Computed values

densified form of amorphous SiO2, one NO molecule by r2SCAN+rVV10 (remark: not checked against measurements; the glass is a bond-switching model; the search can miss sites where the gas takes an electron or reacts; in some cells a lower path may be missing) → median permeation barrier over 5 cells (highest point on the lowest-barrier path through the glass, relative to the free gas) 1.48 eV, E_perm incl. ZPE (top of easiest path through the glass vs. free gas, median of 5 cells) 1.54 eV, median migration energy Em of 5 model cells (deepest site to the peak of the lowest-barrier path across the glass) 1.68 eV, ZPE-corrected Ea for diffusion (energy maximum on the lowest-barrier route through the amorphous solid, relative to the deepest site, median of 5 cells) 1.69 eV
an extra Ru atom in amorphous SiOCN with 11% H, charge 0, mean over cells by r²SCAN (remark: the glass is a bond-switching model) → Bader charge of Ru at the transition state of migration 0.12 e, total spin magnetic moment at the top of the migration barrier 0.7 μ_B, nearest-neighbor distance of Ru at the transition state of migration 1.93 Å, strain energy of the glass at the transition state of migration 1.83 eV
decomposition of surface-bound CH3C to surface-bound CH2C and hydrogen adatom on Cu(111) by harmonic transition-state theory on r2SCAN+rVV10//rev-vdW-DF2 (remark: the same calculation in rev-vdW-DF2 missed its lab check on barriers) → log10 kf(200 °C) in s⁻¹ 2.6, log10 kf(300 °C) in s⁻¹ 4.3, log10 kf(400 °C) in s⁻¹ 5.5, log10(k_rev/s⁻¹) at 300 °C, per site at unit coverages 4.6
amorphous InGaZnO4 (cooled at 3 K/ps), Ga atom (bonded to 4 O; 3.25 Å from the defect) at interstitial H (charge -1; as H on metal; nearest metals In at 1.8 Å, Ga at 2.7 Å, Zn at 2.9 Å, Ga at 2.9 Å and In at 2.9 Å) by r²SCAN (remark: such values missed their lab check; a learned potential made the glass; usually not the lowest form at this charge; includes a lasting rearrangement of the glass) → NQCC C_Q for Ga-71 27.6 MHz, asymmetry parameter of the nuclear quadrupole interaction 0.23
gaseous TaO2Cl, name: chlorodioxotantalum by ωB97M-V without VV10//ωB97X-D3(BJ) → dipole moment 5.16 D
YSi (space group Cmcm), Si self-interstitial by GGA-PBEsol (remark: not checked against measurements) → effective defect formation energy in the stoichiometric compound at 300 °C 2.86 eV
amorphous In-Zn oxide (In:Zn = 1:2), Zn atom (bonded to 4 O; 2.54 Å from the defect) at an O vacancy (charge 0; the missing O was bonded to 2 In and 3 Zn; nearest metals Zn at 2.0 Å, In at 2.0 Å, Zn at 2.1 Å, In at 2.2 Å and Zn at 2.5 Å) by LAK on r2SCAN geometries (remark: such values missed their lab check; a learned potential made the glass; it may ionize in a larger cell) → C_Q(⁶⁷Zn) 14.5 MHz
polar AbA BcB configuration of parallel bilayer MoSe2, sites lettered from the bottom, anions in capitals, doped by two symmetric gates, carriers at 300 K, atoms held fixed by r2SCAN+rVV10 (remark: not checked against measurements) → fractional carrier population of layer 1 from the bottom at an n-type doping of 0.3×10¹³ cm⁻² 0.66, fractional carrier population of layer 2 from the bottom at an n-type doping of 0.3×10¹³ cm⁻² 0.34, fractional carrier population of layer 1 from the bottom at an n-type doping of 1×10¹³ cm⁻² 0.61, fractional carrier population of layer 2 from the bottom at an n-type doping of 1×10¹³ cm⁻² 0.39, fractional carrier population of layer 1 from the bottom at an n-type doping of 3×10¹³ cm⁻² 0.56, fractional carrier population of layer 2 from the bottom at an n-type doping of 3×10¹³ cm⁻² 0.44
diamond cubic Si (space group Fd-3m), As on Si's site next to interstitial N, charge +1, spin 1/2, about C1 symmetry, nucleus: N with 3 Si at 1.74 to 1.79 Å, part of the defect, 1.74 Å from the atom with the most spin by HSE06 (remark: this charge is never the stable one) → ¹⁴N isotropic hyperfine coupling constant 7.44 MHz, ¹⁴N anisotropic hyperfine constant b (A∥ = a + 2b) 1.13 MHz, e²Qq/h (¹⁴N) -2.43 MHz, nuclear quadrupole coupling asymmetry η 0.75, Voronoi atomic spin population ρ 0.024 electrons, site-projected net spin of s character (PAW sphere) 0.002 electrons
Al0.25Ga0.75N capped with SiO2 on its polar surfaces, model's only O atom bonded to two Si and one Ga in the amorphous SiO2 in a stack by PBEsol on HSE06 geometries (remark: atoms' shifts narrowly missed their lab check; one small model of the interface) → initial-state O 1s core-level shift relative to the mean line inside amorphous SiO2 1.19 eV
CoSi (space group P213), free-standing (100) slab, 0.66 nm thick,, 12 atomic layers, both faces Co/Si-terminated and cut 0.87 Å above the next Co/Si layer by r²SCAN (remark: magnetic here, unlike the bulk, perhaps spuriously; functionals differ widely on its moments) → largest local magnetic moment on any atom 0.85 μ_B, minimum local magnetic moment (negative if antiparallel to the largest) -0.04 μ_B, summed site magnetic moments Σm_i per 12-atom cell 3.16 μ_B
Σ7 (21-30) twin boundary in WC-type MoP by r²SCAN (remark: not checked against measurements) → work of separation of the interface 3.85 J/m²
epitaxial Ta strained to the in-plane lattice of Rh(110) by r2SCAN+rVV10 → film strain from lattice misfit, fcc (110) at the same volume per atom as the unstrained state (positive for tension) -8.7 %
an adatom of Mo on free-standing monolayer MoS2 (2H) under 2% biaxial compression by rev-vdW-DF2 (remark: the same atoms are lower as another defect; such values missed their lab check) → ε(0/+) − Ev 1.04 eV, Ec − ε(0/+) 0.77 eV, Fermi-level position of the +1/0 charge-state transition, with the vacuum level as zero -5.03 eV, ε(-/0) − Ev 1.40 eV, Ec − ε(-/0) 0.41 eV, Fermi-level position of the 0/-1 charge-state transition, with the vacuum level as zero -4.67 eV
amorphous In-Ga-Zn oxide (In:Ga:Zn = 3:2:1), In atom (neighbours O at 2.02, 2.10, 2.10 and 2.16 Å; nearest metal In at 3.34 Å; 4.11 Å from the defect) at an O vacancy (charge +1; the missing O was bonded to 3 In and 1 Ga; nearest metals In at 1.6 Å, Ga at 2.0 Å, In at 2.5 Å, In at 2.7 Å and Zn at 3.3 Å) by HSE06 on r2SCAN geometries (remark: not checked against measurements; a learned potential made the glass; it may ionize in a larger cell; this method's Ga and In couplings were 30 to 70% too small in two measured radicals; the isotropic part lacks core polarization; this form is never the stable one in HSE06) → isotropic hyperfine parameter a for In-115 513 MHz, ¹¹⁵In A-tensor principal value (smallest by absolute value) 509 MHz, middle eigenvalue of the In-115 hyperfine matrix (ordered by magnitude) 510 MHz, largest-magnitude eigenvalue of the In-115 hyperfine matrix 519 MHz
NiAl (space group Pm-3m), vacancy-assisted Mn migration, on Ni's site, paired with a vacancy of Ni by PBEsol on r2SCAN geometries → transition-state manganese magnetic moment 1.65 μ_B
amorphous In-Ga oxide (In:Ga = 1:1), O atom (neighbours In at 2.16 Å (which has 6 O), In at 2.16 Å (6 O), In at 2.22 Å (5 O), In at 2.32 Å (4 O); 3.7 Å from the defect) at an O vacancy (charge 0; the missing O was bonded to 4 In; nearest metals In at 1.7 Å, In at 2.1 Å, In at 2.5 Å, In at 2.6 Å and Ga at 3.8 Å) by r2SCAN with a full core hole (remark: such values missed their lab check; a learned potential made the glass; includes a lasting rearrangement of the glass) → O K-edge XAS onset shift vs. the same atom in the defect-free structure 0.08 eV, centre-of-gravity shift of the O K-edge absorption spectrum with respect to the same atom in the defect-free cell 0.02 eV
SiHOC(CH3)(CHC(CH3)(O))* → SiOC(CH3)(CHC(CH3)(O))* + H* on Rh(111) by harmonic transition-state theory on RPBE//rev-vdW-DF2 → log10 kf(200 °C) in s⁻¹ 12.0, log10 kf(300 °C) in s⁻¹ 12.3, log10 kf(400 °C) in s⁻¹ 12.4, log10(k_rev/s⁻¹) at 300 °C, per site at unit coverages 10.9
GaMe3 adsorbed on hydroxylated hexagonal La2O3(0001), with 10.0 OH per nm², coverage 0.83 per nm², intact by r2SCAN+rVV10 (remark: one of several forms of this termination; the surface is metastable, as it has a lower form; a bond of the surface opens) → net QTAIM charge of the adsorbate -0.10 e, adsorption-induced vacuum level shift 0.71 eV
4H-SiC (space group P63mc), B replacing Si, on the hexagonal site of Si, net spin 1 μB at charge 0 and 0 μB at charge -1 by HSE06 (remark: such energies were too low in their lab check) → vertical emission energy for radiative electron capture at charge state 0 1.66 eV, optical ionization energy (vertical) for electron detrapping from charge -1 3.07 eV, photon energy of vertical emission on hole capture at charge -1, if radiative 0.07 eV, optical ionization energy (vertical) for hole detrapping from charge 0 1.48 eV
clean α-Al2O3(0001) surface, C atom (bonded to 2 H, C and S) of intact adsorbed EtSH, coverage 0.73 per nm² by r2SCAN ΔSCF on r2SCAN+rVV10 geometries (remark: its lab check passed, but had no case like this) → binding energy Eb of the carbon 1s level with respect to the vacuum level of the surface without adsorbates (calibrated to one measured line) 291.30 eV
saddle point for the gas-phase Zn(CH3)2 + Si2H6 → Zn(SiH3)(CH3) + SiH3CH3 silylation reaction, singlet path by ωB97X-D3(BJ) → Zn-C distance (breaking bond) 2.10 Å, order of the breaking zinc-carbon bond from Mayer analysis 0.57, breaking-bond distance r(Si–Si) 2.73 Å, Mayer bond order (MBO) of the Si–Si bond being broken 0.43, interatomic distance R(Zn-Si) of the incipient bond 2.45 Å, MBO(Zn···Si) for the bond being formed 0.59
CCCHCHCCO* dissociation into CCHCHCC* and CO* on Mo(111) by rev-vdW-DF2 (remark: this method missed its lab check; the saddle has no imaginary mode on a rigid slab) → forward barrier Ea,fwd, referenced to the adsorbed reactant 0.73 eV
amorphous HfO2 with 6.7×10¹⁴ OH/cm², reaction O-[C5H13O2Si]* + Hf(OtBu)4 → O-Hf(OtBu)3* + [C5H13O2Si]OtBu* (Hf(OtBu)4 = tetrakis(tert-butoxo)hafnium) at a full inhibitor layer of trimethoxy(propyl)silane (bound by Si(nPr)(OMe)3 + H* → SiC5H13O2* + CH4O; 2.5 per nm²), 1.19 nm² cell by r2SCAN+rVV10 (remark: not checked against measurements; a higher saddle may lie on the way; an unconfirmed saddle; one patch of a glass that a learned potential made) → apparent activation energy relative to the separated reactants 2.12 eV
CH2⁻ formation from CHF2CH2 by gas-phase DEA with loss of neutral CHF2, parent molecule: 2,2-difluoroethyl radical by CCSD(T)//ωB97X-D3(BJ) (remark: not checked against measurements) → 0 K thermochemical limit for the reaction 3.73 eV
SnO2:Se (P42/mnm, 2.08% of the O sublattice, [Se] = 1.1×10²¹ cm⁻³), periodic array of neutral dopants, at the undoped r2SCAN lattice, site symmetry m by r²SCAN (remark: not checked against measurements; another form is close in energy, and other methods may prefer it) → lattice strain Δc/c₀ at zero stress 0.424 %, eigenstrain perpendicular to the c axis 0.756 %, fractional lattice constant change divided by dopant number density 5.62 Å³, calculated shift in band-gap energy when only the dopants' lattice strain is included -0.216 eV
Pd2Si (space group P-62m), diffusion of interstitial O, at the highest saddle for diffusion along [001], O next to 1 Si by r²SCAN (remark: rough, from a coarse k-mesh) → relaxation volume ΔV_rel 15.3 Å³
aqueous cleavage of the Si-O bond of Si(OH)3-OSO2OH (a cluster model of SiO2 in sulfuric acid) by H3PO4, 3 further explicit waters, etchant at 1 mol/L, an alternative to the lowest path found, associative path by LC-ωPBE-D3(BJ)/SMD//B3LYP-D4 (remark: this method missed its lab check) → Gibbs free energy of activation ΔG‡ at 25 °C for the greatest climb from the reactants or any previously reached minimum 39.5 kJ mol⁻¹
Mo2N (space group I41/amd), Si replacing Mo by r²SCAN (remark: not checked against measurements; the host's order may not be its lowest; the perfect host can distort, which makes this less sure; may not be converged with the cell's size) → defect formation energy of dissolved Si, chemical potentials fixed by bulk Si and bulk Mo 0.55 eV
the gas-phase reaction RuCp(SiH3)(CO)2 → RuCp(CO)2 + SiH3 by PBE0-D3(BJ) → d(Ru-Si) to the leaving ligand in the reactant 2.386 Å, Wiberg-Mayer bond order to the leaving group (total) 0.69, relaxed force constant (1/compliance constant) of the scissile bond 170 N/m, Σq_Bader over the atoms of the leaving ligand, reactant state 0.24 e, bond snapping energy (electronic, unrelaxed fragments) 316 kJ mol⁻¹
thermal atomic layer deposition of MoSi2 from MoCl4 followed by Si2H6 on the Si-terminated (112) surface of tetragonal MoSi2, doses: 10 Pa for 2 s then 100 Pa for 10 s, with 5 s purges by a mean-field microkinetic model on RPBE//rev-vdW-DF2 (worse than guessing on published processes) (remark: this model missed its lab check; some by-products' volatility is assumed; saturation is unsure, as dense layers rebuild the surface; no growth of MoSi2; that may be false, as this functional puts deposition too far uphill; not yet steady) → net Mo atom uptake per ALD cycle at 100 °C 0.00 atoms/nm², net Si atom uptake per ALD cycle at 100 °C 0.00 atoms/nm², net Mo atom uptake per ALD cycle at 200 °C 0.00 atoms/nm², net Si atom uptake per ALD cycle at 200 °C 0.00 atoms/nm²
anatase phase of TiO2, (001) film clamped to the lattice of SrVO3, space group I41/amd, the ideal anatase cell's axes a ≤ b by PBEsol on r2SCAN+rVV10 geometries (remark: this method missed its lab check) → optical dielectric constant along the a axis 6.89, bb component of the electronic dielectric tensor 6.89, ε∞ (E ∥ c) 6.37